Relaxed structures from a DFT study of these cases:
- MoF6 adsorbed on a full inhibitor layer of acetic acid (bound by AcOH → C2H3O* + O* + ½ H2; 3.9 per nm²) on bare Mo(110)
- the reaction MoF6 → MoF5* + F* at a full inhibitor layer of acetic acid (bound by AcOH → C2H3O* + O* + ½ H2; 3.9 per nm²) on bare Mo(110)
- the reaction MoF6 → MoF4* + F* + F* at a full inhibitor layer of acetic acid (bound by AcOH → C2H3O* + O* + ½ H2; 3.9 per nm²) on bare Mo(110)
- the reaction [O]* + MoF6 → F* + [O]MoF5* at a full inhibitor layer of acetic acid (bound by AcOH → C2H3O* + O* + ½ H2; 3.9 per nm²) on bare Mo(110)
- the reaction MoF6 → MoF4* + F* + F* at a full inhibitor layer of acetic acid (bound by AcOH → C2H3O* + O* + ½ H2; 3.9 per nm²), less one molecule per cell, on bare Mo(110)

They can include metastable forms and reference structures, such as a clean host or a free molecule. Learned potentials proposed many of the starting structures, and made any amorphous part.

A slab (C12F6H18Mo89O12), relaxed in r2SCAN+rVV10 with the first 44 atoms held:
137
Lattice="12.9631 0 0 -6.1003 11.8623 0 0 0 25" pbc="T T F"
Mo 6.482 0 6
Mo 9.15 0.539 6
Mo 11.819 1.078 6
Mo 1.525 1.618 6
Mo 4.194 2.157 6
Mo 6.863 2.696 6
Mo 9.532 3.235 6
Mo -0.762 3.774 6
Mo 1.906 4.314 6
Mo 4.575 4.853 6
Mo 7.244 5.392 6
Mo -3.05 5.931 6
Mo -0.381 6.47 6
Mo 2.288 7.01 6
Mo 4.957 7.549 6
Mo 7.625 8.088 6
Mo -2.669 8.627 6
Mo 0 9.166 6
Mo 2.669 9.706 6
Mo 5.338 10.245 6
Mo -4.957 10.784 6
Mo -2.288 11.323 6
Mo 0 0 8.223
Mo 2.669 0.539 8.223
Mo 5.338 1.078 8.223
Mo 8.007 1.618 8.223
Mo 10.676 2.157 8.223
Mo 0.381 2.696 8.223
Mo 3.05 3.235 8.223
Mo 5.719 3.774 8.223
Mo 8.388 4.314 8.223
Mo -1.906 4.853 8.223
Mo 0.763 5.392 8.223
Mo 3.431 5.931 8.223
Mo 6.1 6.47 8.223
Mo 8.769 7.01 8.223
Mo -1.525 7.549 8.223
Mo 1.144 8.088 8.223
Mo 3.813 8.627 8.223
Mo 6.482 9.166 8.223
Mo -3.813 9.706 8.223
Mo -1.144 10.245 8.223
Mo 1.525 10.784 8.223
Mo 4.194 11.323 8.223
Mo 1.533 1.63 10.447
Mo 1.885 4.327 10.419
Mo 4.601 4.848 10.425
Mo 9.898 5.933 10.442
Mo 2.323 7.004 10.425
Mo 0.024 9.155 10.388
Mo 0.381 11.834 10.432
Mo 9.143 0.562 10.479
Mo 11.827 1.082 10.47
Mo 4.187 2.167 10.461
Mo 6.853 2.706 10.457
Mo 9.513 3.252 10.511
Mo -0.765 3.765 10.455
Mo 7.262 5.413 10.46
Mo -0.385 6.483 10.462
Mo 4.986 7.555 10.502
Mo 7.63 8.11 10.466
Mo -2.647 8.652 10.511
Mo 2.69 9.716 10.452
Mo 5.33 10.267 10.462
Mo -4.914 10.797 10.471
Mo -2.291 11.341 10.501
Mo 0.787 5.433 12.548
Mo 0.017 0.14 12.562
Mo 3.062 3.288 12.564
Mo 5.733 3.817 12.623
Mo 3.384 5.919 12.643
Mo -1.525 7.587 12.643
Mo 1.205 8.09 12.615
Mo 3.881 8.651 12.629
Mo 1.477 10.722 12.63
Mo 5.378 1.103 12.659
Mo 7.95 1.564 12.698
Mo 10.682 2.195 12.686
Mo 0.271 2.801 12.722
Mo 8.423 4.252 12.677
Mo -1.825 4.937 12.66
Mo 6.049 6.442 12.676
Mo 8.817 7.092 12.72
Mo 6.582 9.278 12.692
Mo -1.092 10.281 12.749
Mo 2.68 0.639 12.753
Mo -3.911 9.815 12.754
Mo 4.219 11.291 12.758
O 8.706 0.014 13.833
O 9.118 2.738 13.849
O 1.846 6.564 13.839
O 4.504 7.092 13.809
O -0.269 4.368 13.889
O 4.976 9.78 13.874
C 4.561 2.451 14.104
O 9.496 5.508 14.095
O 7.171 7.635 14.094
O -0.358 8.628 14.141
O 11.507 0.604 14.169
C -2.438 6.445 14.233
C -0.483 1.561 14.261
O 3.21 2.146 14.293
C 8.136 8.626 14.309
C 0.636 9.593 14.257
C -2.027 11.276 14.33
O -3.401 11.141 14.364
H 5.948 3.978 14.874
C 5.156 3.267 15.215
H 5.628 0.117 15.675
C 0.008 1.773 15.655
H 0.844 2.473 15.672
H 4.393 3.856 15.729
C -2.016 6.543 15.665
C 1.137 9.709 15.664
C -1.524 11.696 15.681
H -1.379 7.407 15.836
C 8.346 8.826 15.777
H 1.799 10.568 15.772
H 5.693 2.631 15.926
H -1.455 5.637 15.919
H 1.696 8.8 15.912
F 7.815 4.54 15.983
H -3.656 9.29 15.984
H 3.972 0.657 16.072
H 0.336 0.817 16.078
H 7.56 9.482 16.166
F 7.962 1.923 16.313
H -0.805 2.171 16.268
F 10.188 3.404 16.34
H -2.887 6.575 16.321
H 8.268 7.87 16.3
H 0.312 9.792 16.374
H -1.655 10.853 16.37
Mo 8.571 3.406 17.275
F 6.951 3.424 18.18
F 9.133 4.915 18.201
F 9.313 2.292 18.55

A slab (C12F6H18Mo89O12), relaxed in r2SCAN+rVV10 with the first 44 atoms held:
137
Lattice="12.9631 0 0 -6.1003 11.8623 0 0 0 25" pbc="T T F"
Mo 6.482 0 6
Mo 9.15 0.539 6
Mo 11.819 1.078 6
Mo 1.525 1.618 6
Mo 4.194 2.157 6
Mo 6.863 2.696 6
Mo 9.532 3.235 6
Mo -0.762 3.774 6
Mo 1.906 4.314 6
Mo 4.575 4.853 6
Mo 7.244 5.392 6
Mo -3.05 5.931 6
Mo -0.381 6.47 6
Mo 2.288 7.01 6
Mo 4.957 7.549 6
Mo 7.625 8.088 6
Mo -2.669 8.627 6
Mo 0 9.166 6
Mo 2.669 9.706 6
Mo 5.338 10.245 6
Mo -4.957 10.784 6
Mo -2.288 11.323 6
Mo 0 0 8.223
Mo 2.669 0.539 8.223
Mo 5.338 1.078 8.223
Mo 8.007 1.618 8.223
Mo 10.676 2.157 8.223
Mo 0.381 2.696 8.223
Mo 3.05 3.235 8.223
Mo 5.719 3.774 8.223
Mo 8.388 4.314 8.223
Mo -1.906 4.853 8.223
Mo 0.763 5.392 8.223
Mo 3.431 5.931 8.223
Mo 6.1 6.47 8.223
Mo 8.769 7.01 8.223
Mo -1.525 7.549 8.223
Mo 1.144 8.088 8.223
Mo 3.813 8.627 8.223
Mo 6.482 9.166 8.223
Mo -3.813 9.706 8.223
Mo -1.144 10.245 8.223
Mo 1.525 10.784 8.223
Mo 4.194 11.323 8.223
Mo 1.528 1.629 10.44
Mo 1.873 4.331 10.403
Mo 4.604 4.851 10.426
Mo 2.317 7.005 10.417
Mo 0.019 9.157 10.378
Mo 2.696 9.713 10.44
Mo 5.342 10.254 10.439
Mo 9.152 0.558 10.481
Mo 11.829 1.068 10.463
Mo 4.173 2.169 10.452
Mo 6.854 2.685 10.505
Mo 9.502 3.233 10.54
Mo -0.783 3.751 10.464
Mo 7.28 5.401 10.481
Mo 9.906 5.919 10.45
Mo -0.4 6.481 10.455
Mo 4.989 7.548 10.492
Mo 7.639 8.099 10.45
Mo -2.65 8.658 10.502
Mo -4.911 10.798 10.455
Mo -2.279 11.353 10.51
Mo 0.388 11.86 10.478
Mo 0.039 0.124 12.541
Mo 3.046 3.29 12.53
Mo 0.768 5.436 12.524
Mo 5.671 3.837 12.575
Mo 3.366 5.927 12.633
Mo -1.526 7.578 12.61
Mo 1.197 8.085 12.608
Mo 3.872 8.637 12.614
Mo 1.514 10.664 12.605
Mo 2.697 0.62 12.74
Mo 0.264 2.808 12.703
Mo 8.362 4.359 12.667
Mo -1.882 4.86 12.693
Mo 6.024 6.46 12.671
Mo 8.75 7.185 12.689
Mo 6.568 9.284 12.673
Mo 4.244 11.278 12.73
Mo 5.375 1.096 12.788
Mo 8.037 1.573 12.807
Mo 10.666 2.152 12.755
Mo -3.913 9.822 12.757
Mo -1.115 10.284 12.76
O 1.831 6.556 13.828
O 4.484 7.09 13.812
O 2.652 11.724 13.834
O -0.266 4.376 13.861
O 4.967 9.761 13.856
C 4.385 2.512 14.117
O 9.473 5.612 14.055
O 7.154 7.642 14.097
O -0.375 8.623 14.118
O 11.624 0.493 14.153
C -0.447 1.533 14.241
C -2.47 6.543 14.189
C 0.592 9.611 14.24
O 3.05 2.127 14.257
C 8.07 8.675 14.323
F 6.707 1.266 14.371
O 9.443 2.205 14.391
O -3.456 11.148 14.357
C -2.074 11.254 14.362
F 7.808 3.957 14.808
H 5.667 3.985 15.1
C 4.907 3.226 15.333
C 0.093 1.733 15.62
H 0.842 2.524 15.635
C -2.108 6.774 15.628
F 10.684 3.925 15.73
C 1.06 9.763 15.655
C -1.63 11.65 15.741
H 5.519 0.063 15.799
H 4.075 3.729 15.831
H -1.953 7.835 15.82
C 8.207 8.905 15.795
H 1.623 10.686 15.783
H -1.173 6.253 15.851
H 1.715 8.918 15.897
H 0.556 0.802 15.968
H 5.399 2.533 16.02
Mo 9.085 2.958 16.038
H -3.932 9.573 16.025
H 3.848 0.608 16.108
H 7.279 9.358 16.164
H -0.72 1.998 16.299
H -2.88 6.372 16.284
H 8.336 7.952 16.313
H 0.22 9.739 16.35
H -1.807 10.797 16.408
F 7.615 1.984 16.645
F 10.092 1.846 17.128
F 8.676 4.366 17.197

A slab (C12F6H18Mo89O12), relaxed in r2SCAN+rVV10 with the first 44 atoms held:
137
Lattice="12.9631 0 0 -6.1003 11.8623 0 0 0 25" pbc="T T F"
Mo 6.482 0 6
Mo 9.15 0.539 6
Mo 11.819 1.078 6
Mo 1.525 1.618 6
Mo 4.194 2.157 6
Mo 6.863 2.696 6
Mo 9.532 3.235 6
Mo -0.762 3.774 6
Mo 1.906 4.314 6
Mo 4.575 4.853 6
Mo 7.244 5.392 6
Mo -3.05 5.931 6
Mo -0.381 6.47 6
Mo 2.288 7.01 6
Mo 4.957 7.549 6
Mo 7.625 8.088 6
Mo -2.669 8.627 6
Mo 0 9.166 6
Mo 2.669 9.706 6
Mo 5.338 10.245 6
Mo -4.957 10.784 6
Mo -2.288 11.323 6
Mo 0 0 8.223
Mo 2.669 0.539 8.223
Mo 5.338 1.078 8.223
Mo 8.007 1.618 8.223
Mo 10.676 2.157 8.223
Mo 0.381 2.696 8.223
Mo 3.05 3.235 8.223
Mo 5.719 3.774 8.223
Mo 8.388 4.314 8.223
Mo -1.906 4.853 8.223
Mo 0.763 5.392 8.223
Mo 3.431 5.931 8.223
Mo 6.1 6.47 8.223
Mo 8.769 7.01 8.223
Mo -1.525 7.549 8.223
Mo 1.144 8.088 8.223
Mo 3.813 8.627 8.223
Mo 6.482 9.166 8.223
Mo -3.813 9.706 8.223
Mo -1.144 10.245 8.223
Mo 1.525 10.784 8.223
Mo 4.194 11.323 8.223
Mo 1.534 1.629 10.444
Mo 1.882 4.327 10.416
Mo 4.601 4.846 10.424
Mo 9.897 5.933 10.441
Mo 2.319 7.004 10.425
Mo 0.024 9.157 10.391
Mo 0.382 11.838 10.445
Mo 9.142 0.562 10.48
Mo 11.83 1.077 10.462
Mo 4.188 2.165 10.464
Mo 6.856 2.704 10.468
Mo 9.512 3.246 10.513
Mo -0.767 3.762 10.451
Mo 7.262 5.412 10.456
Mo -0.388 6.481 10.464
Mo 4.986 7.555 10.498
Mo 7.63 8.109 10.463
Mo -2.643 8.651 10.512
Mo 2.69 9.719 10.455
Mo 5.332 10.264 10.455
Mo -4.911 10.793 10.463
Mo -2.288 11.343 10.504
Mo 0.024 0.132 12.546
Mo 0.783 5.429 12.549
Mo 3.057 3.291 12.555
Mo 5.741 3.825 12.619
Mo 3.379 5.921 12.639
Mo -1.532 7.585 12.643
Mo 1.198 8.092 12.615
Mo 3.877 8.65 12.625
Mo 1.483 10.722 12.631
Mo 2.679 0.635 12.747
Mo 5.37 1.119 12.678
Mo 7.939 1.575 12.742
Mo 10.673 2.189 12.669
Mo 0.259 2.793 12.72
Mo 8.414 4.268 12.683
Mo -1.829 4.933 12.663
Mo 6.045 6.442 12.672
Mo 8.817 7.089 12.721
Mo 6.586 9.268 12.685
Mo -3.912 9.813 12.749
Mo -1.101 10.287 12.759
Mo 4.242 11.287 12.755
O 8.742 0.004 13.818
O 9.153 2.772 13.848
O 1.841 6.563 13.837
O 4.501 7.089 13.806
O -0.271 4.361 13.89
O 4.981 9.77 13.867
C 4.525 2.48 14.114
O 9.436 5.537 14.129
O 7.161 7.639 14.09
O -0.367 8.634 14.139
O 11.569 0.542 14.184
C -2.42 6.396 14.228
C -0.483 1.549 14.257
O 3.181 2.142 14.284
C 8.136 8.623 14.304
C 0.627 9.599 14.258
C -2.053 11.264 14.343
O -3.427 11.141 14.36
H 5.944 3.927 14.965
C 5.045 3.333 15.24
F 7.342 1.507 15.512
C 0.04 1.787 15.636
H 0.881 2.482 15.624
H 4.273 4.017 15.6
C -1.94 6.457 15.644
H 5.585 0.1 15.709
H -1.009 7.013 15.723
C 1.13 9.713 15.662
C -1.565 11.678 15.699
C 8.336 8.831 15.772
H 1.802 10.562 15.77
H 1.678 8.797 15.911
H -1.779 5.435 16.003
H -3.68 9.321 15.982
H 3.924 0.635 16.087
H 0.368 0.838 16.072
H 5.394 2.704 16.063
H 7.53 9.463 16.16
F 9.921 1.747 16.298
H -0.76 2.195 16.259
H -2.693 6.917 16.289
H 8.283 7.872 16.294
H 0.31 9.813 16.374
H -1.705 10.829 16.381
F 8.212 3.794 16.453
Mo 8.266 2.044 17.089
F 8.242 0.269 17.634
F 6.598 2.296 17.889
F 9.098 2.59 18.647

A slab (C12F6H18Mo89O12, net moment 0.7 μB), relaxed in r2SCAN+rVV10 with the first 44 atoms held:
137
Lattice="12.9631 0 0 -6.1003 11.8623 0 0 0 25" pbc="T T F"
Mo 6.482 0 6
Mo 9.15 0.539 6
Mo 11.819 1.078 6
Mo 1.525 1.618 6
Mo 4.194 2.157 6
Mo 6.863 2.696 6
Mo 9.532 3.235 6
Mo -0.762 3.774 6
Mo 1.906 4.314 6
Mo 4.575 4.853 6
Mo 7.244 5.392 6
Mo -3.05 5.931 6
Mo -0.381 6.47 6
Mo 2.288 7.01 6
Mo 4.957 7.549 6
Mo 7.625 8.088 6
Mo -2.669 8.627 6
Mo 0 9.166 6
Mo 2.669 9.706 6
Mo 5.338 10.245 6
Mo -4.957 10.784 6
Mo -2.288 11.323 6
Mo 0 0 8.223
Mo 2.669 0.539 8.223
Mo 5.338 1.078 8.223
Mo 8.007 1.618 8.223
Mo 10.676 2.157 8.223
Mo 0.381 2.696 8.223
Mo 3.05 3.235 8.223
Mo 5.719 3.774 8.223
Mo 8.388 4.314 8.223
Mo -1.906 4.853 8.223
Mo 0.763 5.392 8.223
Mo 3.431 5.931 8.223
Mo 6.1 6.47 8.223
Mo 8.769 7.01 8.223
Mo -1.525 7.549 8.223
Mo 1.144 8.088 8.223
Mo 3.813 8.627 8.223
Mo 6.482 9.166 8.223
Mo -3.813 9.706 8.223
Mo -1.144 10.245 8.223
Mo 1.525 10.784 8.223
Mo 4.194 11.323 8.223
Mo 1.533 1.63 10.446
Mo 1.885 4.327 10.417
Mo 4.6 4.848 10.425
Mo 9.899 5.933 10.442
Mo 2.323 7.004 10.425
Mo 0.024 9.155 10.388
Mo 0.381 11.834 10.432
Mo 9.142 0.563 10.478
Mo 11.828 1.081 10.47
Mo 4.187 2.166 10.461
Mo 6.852 2.706 10.459
Mo 9.513 3.253 10.512
Mo -0.765 3.765 10.453
Mo 7.261 5.411 10.462
Mo -0.384 6.483 10.462
Mo 4.987 7.555 10.502
Mo 7.63 8.11 10.466
Mo -2.646 8.652 10.511
Mo 2.691 9.716 10.452
Mo 5.33 10.267 10.461
Mo -4.914 10.796 10.47
Mo -2.29 11.341 10.501
Mo 0.789 5.433 12.547
Mo 0.018 0.139 12.56
Mo 3.058 3.287 12.56
Mo 5.729 3.817 12.626
Mo 3.385 5.919 12.643
Mo -1.522 7.588 12.644
Mo 1.206 8.09 12.615
Mo 3.88 8.652 12.629
Mo 1.478 10.721 12.629
Mo 5.374 1.103 12.66
Mo 7.946 1.563 12.7
Mo 10.682 2.195 12.683
Mo 0.271 2.799 12.722
Mo 8.42 4.256 12.684
Mo -1.824 4.938 12.658
Mo 6.049 6.441 12.677
Mo 8.818 7.093 12.719
Mo 6.584 9.277 12.692
Mo 2.678 0.638 12.752
Mo -3.911 9.815 12.755
Mo -1.092 10.281 12.751
Mo 4.222 11.29 12.757
O 8.708 0.015 13.829
O 9.122 2.737 13.839
O 1.847 6.564 13.838
O 4.503 7.092 13.808
O -0.269 4.368 13.885
O 4.977 9.78 13.873
C 4.551 2.448 14.102
O 9.508 5.516 14.088
O 7.171 7.637 14.092
O -0.353 8.629 14.142
O 11.512 0.602 14.167
C -2.43 6.452 14.236
C -0.483 1.563 14.263
O 3.201 2.144 14.289
C 8.138 8.624 14.311
C 0.637 9.597 14.259
C -2.026 11.275 14.333
O -3.399 11.141 14.364
H 5.931 3.99 14.86
C 5.14 3.277 15.203
H 5.629 0.122 15.678
C 0 1.784 15.657
H 0.845 2.472 15.674
H 4.374 3.866 15.712
C -2.011 6.547 15.667
C 1.138 9.718 15.665
C -1.523 11.699 15.683
F 7.779 4.526 15.847
H -1.386 7.419 15.845
C 8.35 8.819 15.779
H 1.788 10.586 15.774
H 5.684 2.654 15.919
H -1.438 5.647 15.916
H 1.709 8.816 15.912
H -3.654 9.286 15.988
H 3.971 0.658 16.073
H 0.309 0.829 16.095
F 7.91 1.887 16.229
H 7.561 9.469 16.172
H -0.814 2.202 16.257
F 10.207 3.428 16.265
H -2.883 6.557 16.323
H 8.277 7.86 16.298
H 0.312 9.79 16.376
H -1.652 10.856 16.373
Mo 8.557 3.393 17.157
F 6.914 3.421 18.032
F 9.087 4.944 18.046
F 9.322 2.267 18.418

A slab (C12F6H18Mo89O12, net moment 1.1 μB), relaxed in r2SCAN+rVV10 with the first 44 atoms held:
137
Lattice="12.9631 0 0 -6.1003 11.8623 0 0 0 25" pbc="T T F"
Mo 6.482 0 6
Mo 9.15 0.539 6
Mo 11.819 1.078 6
Mo 1.525 1.618 6
Mo 4.194 2.157 6
Mo 6.863 2.696 6
Mo 9.532 3.235 6
Mo -0.762 3.774 6
Mo 1.906 4.314 6
Mo 4.575 4.853 6
Mo 7.244 5.392 6
Mo -3.05 5.931 6
Mo -0.381 6.47 6
Mo 2.288 7.01 6
Mo 4.957 7.549 6
Mo 7.625 8.088 6
Mo -2.669 8.627 6
Mo 0 9.166 6
Mo 2.669 9.706 6
Mo 5.338 10.245 6
Mo -4.957 10.784 6
Mo -2.288 11.323 6
Mo 0 0 8.223
Mo 2.669 0.539 8.223
Mo 5.338 1.078 8.223
Mo 8.007 1.618 8.223
Mo 10.676 2.157 8.223
Mo 0.381 2.696 8.223
Mo 3.05 3.235 8.223
Mo 5.719 3.774 8.223
Mo 8.388 4.314 8.223
Mo -1.906 4.853 8.223
Mo 0.763 5.392 8.223
Mo 3.431 5.931 8.223
Mo 6.1 6.47 8.223
Mo 8.769 7.01 8.223
Mo -1.525 7.549 8.223
Mo 1.144 8.088 8.223
Mo 3.813 8.627 8.223
Mo 6.482 9.166 8.223
Mo -3.813 9.706 8.223
Mo -1.144 10.245 8.223
Mo 1.525 10.784 8.223
Mo 4.194 11.323 8.223
Mo 1.528 1.629 10.439
Mo 1.875 4.329 10.403
Mo 4.605 4.851 10.426
Mo 2.316 7.006 10.416
Mo 7.64 8.101 10.446
Mo 0.017 9.156 10.378
Mo 2.695 9.713 10.439
Mo 5.341 10.254 10.437
Mo 9.153 0.557 10.481
Mo 11.83 1.071 10.46
Mo 4.175 2.169 10.454
Mo 6.855 2.686 10.505
Mo 9.503 3.233 10.547
Mo -0.784 3.751 10.47
Mo 7.281 5.402 10.479
Mo 9.908 5.919 10.454
Mo -0.403 6.478 10.457
Mo 4.988 7.548 10.491
Mo -2.649 8.657 10.5
Mo -4.911 10.798 10.454
Mo -2.279 11.353 10.509
Mo 0.385 11.86 10.477
Mo 0.037 0.125 12.536
Mo 3.054 3.29 12.529
Mo 0.773 5.437 12.518
Mo 5.671 3.833 12.581
Mo 3.37 5.927 12.632
Mo -1.527 7.574 12.609
Mo 1.196 8.084 12.607
Mo 3.87 8.638 12.613
Mo 1.513 10.664 12.602
Mo 2.698 0.616 12.738
Mo 0.272 2.802 12.709
Mo 8.354 4.372 12.661
Mo -1.876 4.847 12.725
Mo 6.021 6.466 12.666
Mo 8.74 7.195 12.68
Mo 6.564 9.289 12.673
Mo 4.245 11.282 12.729
Mo 5.378 1.095 12.791
Mo 8.04 1.558 12.806
Mo 10.677 2.145 12.757
Mo -3.912 9.822 12.757
Mo -1.117 10.282 12.761
O 1.835 6.556 13.824
O 4.484 7.093 13.812
O 2.653 11.71 13.836
O -0.241 4.374 13.859
O 4.964 9.763 13.856
O 9.442 5.644 14.038
C 4.383 2.51 14.127
O 7.148 7.648 14.094
O -0.376 8.621 14.117
O 11.622 0.502 14.159
C -0.439 1.531 14.247
C -2.475 6.543 14.185
C 0.592 9.608 14.239
O 3.047 2.119 14.25
O 9.389 2.2 14.34
C 8.064 8.68 14.323
F 6.706 1.265 14.37
O -3.457 11.147 14.359
C -2.076 11.249 14.365
F 7.731 3.985 14.695
H 5.628 3.986 15.153
C 4.885 3.207 15.362
F 10.689 3.944 15.547
C 0.101 1.736 15.623
H 0.874 2.504 15.628
C -2.121 6.77 15.627
C 1.06 9.761 15.653
C -1.63 11.642 15.743
H 5.517 0.061 15.801
H -1.967 7.831 15.823
C 8.199 8.909 15.795
H 1.618 10.687 15.783
H 4.037 3.677 15.867
H -1.188 6.247 15.853
H 1.721 8.92 15.893
H 0.532 0.797 15.989
H 5.39 2.509 16.035
Mo 9.072 2.99 16.009
H -3.937 9.573 16.028
H 3.845 0.597 16.114
H 7.273 9.364 16.163
H -0.71 2.04 16.289
H -2.897 6.365 16.276
H 8.324 7.954 16.312
H 0.221 9.73 16.349
H -1.803 10.787 16.408
F 7.58 2.055 16.676
F 10.161 1.9 17.059
F 8.64 4.444 17.078

A slab (C12F6H18Mo89O12), relaxed in r2SCAN+rVV10 with the first 44 atoms held:
137
Lattice="12.9631 0 0 -6.1003 11.8623 0 0 0 25" pbc="T T F"
Mo 6.482 0 6
Mo 9.15 0.539 6
Mo 11.819 1.078 6
Mo 1.525 1.618 6
Mo 4.194 2.157 6
Mo 6.863 2.696 6
Mo 9.532 3.235 6
Mo -0.762 3.774 6
Mo 1.906 4.314 6
Mo 4.575 4.853 6
Mo 7.244 5.392 6
Mo -3.05 5.931 6
Mo -0.381 6.47 6
Mo 2.288 7.01 6
Mo 4.957 7.549 6
Mo 7.625 8.088 6
Mo -2.669 8.627 6
Mo 0 9.166 6
Mo 2.669 9.706 6
Mo 5.338 10.245 6
Mo -4.957 10.784 6
Mo -2.288 11.323 6
Mo 0 0 8.223
Mo 2.669 0.539 8.223
Mo 5.338 1.078 8.223
Mo 8.007 1.618 8.223
Mo 10.676 2.157 8.223
Mo 0.381 2.696 8.223
Mo 3.05 3.235 8.223
Mo 5.719 3.774 8.223
Mo 8.388 4.314 8.223
Mo -1.906 4.853 8.223
Mo 0.763 5.392 8.223
Mo 3.431 5.931 8.223
Mo 6.1 6.47 8.223
Mo 8.769 7.01 8.223
Mo -1.525 7.549 8.223
Mo 1.144 8.088 8.223
Mo 3.813 8.627 8.223
Mo 6.482 9.166 8.223
Mo -3.813 9.706 8.223
Mo -1.144 10.245 8.223
Mo 1.525 10.784 8.223
Mo 4.194 11.323 8.223
Mo 4.195 2.139 10.44
Mo 9.888 5.926 10.447
Mo 2.309 7.003 10.398
Mo 0.009 9.175 10.374
Mo 5.339 10.264 10.45
Mo 0.381 11.833 10.416
Mo 9.158 0.557 10.481
Mo 11.842 1.074 10.477
Mo 1.552 1.641 10.481
Mo 6.869 2.718 10.452
Mo 9.532 3.243 10.484
Mo -0.758 3.758 10.461
Mo 1.924 4.343 10.482
Mo 4.58 4.836 10.461
Mo 7.256 5.425 10.503
Mo -0.386 6.475 10.46
Mo 4.963 7.54 10.474
Mo 7.621 8.106 10.456
Mo -2.658 8.639 10.498
Mo 2.686 9.71 10.453
Mo -4.928 10.792 10.451
Mo -2.299 11.333 10.484
Mo 0.783 5.495 12.538
Mo 3.824 8.648 12.516
Mo 0.031 0.127 12.578
Mo 5.41 1.112 12.625
Mo 5.705 3.731 12.566
Mo 6.016 6.487 12.629
Mo -1.523 7.598 12.624
Mo 1.181 8.12 12.572
Mo 1.444 10.738 12.63
Mo 2.706 0.608 12.722
Mo 7.987 1.547 12.68
Mo 10.662 2.217 12.715
Mo 0.271 2.824 12.704
Mo 3.104 3.285 12.742
Mo 8.535 4.216 12.715
Mo -1.825 4.941 12.669
Mo 8.895 7.061 12.739
Mo 6.513 9.228 12.674
Mo -3.981 9.802 12.713
Mo -1.159 10.297 12.745
Mo 4.197 11.315 12.725
Mo 3.474 5.897 12.805
O 1.829 6.696 13.819
O 4.87 9.728 13.826
O 2.592 11.858 13.846
O 9.099 2.679 13.94
O -0.231 4.406 13.884
F 6.84 4.765 14.024
O 11.501 0.595 14.129
O 7.093 7.642 14.077
O -0.367 8.65 14.115
C -0.509 1.587 14.227
C 4.689 2.305 14.221
O 9.493 5.504 14.176
C -2.424 6.434 14.243
C 0.607 9.627 14.245
O 3.317 1.938 14.285
C 8.148 8.546 14.254
F 2.994 4.555 14.383
O -3.579 11.106 14.35
C -2.22 11.084 14.358
O 4.606 6.628 14.529
C 5.159 2.823 15.546
H 6.188 3.177 15.51
C -0.056 1.82 15.632
C 1.105 9.73 15.65
H 0.76 2.542 15.666
C -1.951 6.568 15.658
C 8.441 8.74 15.711
C -1.716 11.402 15.734
H -0.671 11.697 15.744
H -1.323 7.444 15.795
H 1.73 10.613 15.778
H 4.509 3.623 15.903
H -1.352 5.683 15.901
H 1.709 8.847 15.872
H -3.485 9.031 15.862
H 0.285 0.876 16.072
H 7.799 9.525 16.118
H 3.764 0.321 16.178
H -0.89 2.2 16.23
H 5.106 2.02 16.286
H -2.803 6.599 16.339
Mo 4.772 6.815 16.26
H 8.225 7.819 16.256
H 0.283 9.747 16.367
H -1.832 10.506 16.354
F 6.445 6.046 16.618
F 5.589 8.428 16.678
F 3.183 7.675 16.757
F 4.092 5.407 17.259
